When Ba₃Hf₂SnO₉ [P3̄m1] is calculated with DFT (r2SCAN), the density is 7.93 g/cm³, the energy above competing phases is -1 meV/atom and the cohesive energy is 6.45 eV/atom.
When Tl₂CN₂ [C2/m] is calculated with r2SCAN+rVV10, the density is 7.12 g/cm³, the energy above competing phases is 97 meV/atom and the cohesive energy is 4.32 eV/atom.
We ran DFT (r2SCAN) on NbCo4Pt3 [P-4m2] and found that its density is 14.11 g/cm³, its cohesive energy is 5.56 eV/atom and its states at Fermi level is 0.581 per eV per atom.
When Na₂Nb₄O₁₁ [P1] is calculated with DFT (r2SCAN), the density is 4.75 g/cm³, the energy above competing phases is 28 meV/atom and the cohesive energy is 6.27 eV/atom. As measured, Na2Nb4O11 (C2/c) has a density of 4.82 g/cm³ (X-ray density).
We ran DFT (r2SCAN) on OsBe₄Si [F4̄3m] and found that its density is 7.82 g/cm³, its energy above competing phases is -56 meV/atom, its cohesive energy is 5.02 eV/atom and its states at Fermi level is 0.00 per eV per atom.
When NpNiSi₂ [Cmcm] is calculated with DFT (r2SCAN), the density is 8.83 g/cm³, the energy above competing phases is -56 meV/atom, the cohesive energy is 5.35 eV/atom and the states at Fermi level is 0.47 per eV per atom.
When Pd₂CoGa [I4/mmm] is calculated with DFT (r2SCAN), the density is 10.31 g/cm³, the energy above competing phases is 144 meV/atom, the cohesive energy is 4.28 eV/atom and the states at Fermi level is 0.26 per eV per atom.
We ran r2SCAN+U on Mn(BF4)F [Cmc21] and found that its density is 2.57 g/cm³.
When EuCoO₃ [Pnma] is calculated with DFT (r2SCAN), the density is 8.16 g/cm³, the energy above competing phases is -1 meV/atom, the cohesive energy is 5.34 eV/atom and the states at Fermi level is 0.07 per eV per atom.
We ran r2SCAN+rVV10 on NaYCl₄ [P2/c] and found that its density is 2.64 g/cm³, its energy above competing phases is 9 meV/atom and its cohesive energy is 4.30 eV/atom.
When Ba₂ThO₄ [I4/mmm] is calculated with DFT (r2SCAN), the density is 6.69 g/cm³, the energy above competing phases is 80 meV/atom and the cohesive energy is 6.37 eV/atom.
We ran DFT (r2SCAN) on rock-salt LaN [Fm-3m] and found that its density is 6.80 g/cm³. Experiment gives it a density of 6.73 g/cm³.
When BaThCl₆ [P6̄] is calculated with r2SCAN+rVV10, the density is 4.27 g/cm³, the energy above competing phases is 9 meV/atom and the cohesive energy is 4.80 eV/atom.
When rhombohedral La₂NiMnO₆ [R3̄] is calculated with r2SCAN+U, the density is 6.95 g/cm³ and the energy above competing phases is -48 meV/atom.
We ran DFT (PBE) on KLuO₂ [R3̄m] and found that its density is 6.52 g/cm³, its energy above competing phases is -147 meV/atom and its cohesive energy is 5.55 eV/atom.
We ran DFT (r2SCAN) on HfMn6Ir6 [Cmmm] and found that its density is 14.65 g/cm³, its energy above competing phases is 59 meV/atom, its cohesive energy is 5.78 eV/atom and its states at Fermi level is 0.43 per eV per atom.
We ran r2SCAN+U+rVV10 on V₈O₇F₂ [R3̄m] and found that its density is 5.28 g/cm³ and its energy above competing phases is 26 meV/atom.
When VFe₂B₂ [P4̄m2] is calculated with DFT (r2SCAN), the density is 6.56 g/cm³, the energy above competing phases is 28 meV/atom, the cohesive energy is 5.76 eV/atom and the states at Fermi level is 0.38 per eV per atom.
When LiLa₂AuO₆ [R3̄] is calculated with DFT (r2SCAN), the density is 7.78 g/cm³, the energy above competing phases is 17 meV/atom and the cohesive energy is 5.28 eV/atom.
When Mg₂ZnN₂ [I4/mmm] is calculated with BEEF-vdW, the density is 2.85 g/cm³.
We ran r2SCAN+rVV10 on Mg₂MnN₂ [I4/mmm] and found that its density is 2.70 g/cm³, its energy above competing phases is 219 meV/atom and its cohesive energy is 3.97 eV/atom.
When LiLa2TaO6 [P21/c] is calculated with DFT (r2SCAN), the density is 7.21 g/cm³, the energy above competing phases is 3 meV/atom and the cohesive energy is 6.84 eV/atom.
We ran DFT (r2SCAN) on HgMo6S8 [R-3] and found that its density is 6.12 g/cm³, its cohesive energy is 4.59 eV/atom and its states at Fermi level is 0.542 per eV per atom.
We ran DFT (r2SCAN) on ZrCu4Zn [F-43m] and found that its density is 8.39 g/cm³, its cohesive energy is 3.97 eV/atom and its states at Fermi level is 0.18 per eV per atom.